Calculated properties

1. amorphous indium gallium oxide (In:Ga = 1:1 in atomic ratio) with interstitial oxygen, at a site where it rests at charge 0 as a peroxide ion, with O bonded to In at 2.19 Å, In at 2.24 Å, Ga at 2.33 Å, and O bonded to Ga at 1.87 Å, In at 2.36 Å: DD-PBE0 (remark: a learned potential made the glass; not checked against measurements, and a related check on crystals missed; one site in one model) transition level ε(0/-2) measured down from the CBM 1.21 eV, transition level ε(0/-2) measured from the VBM 2.24 eV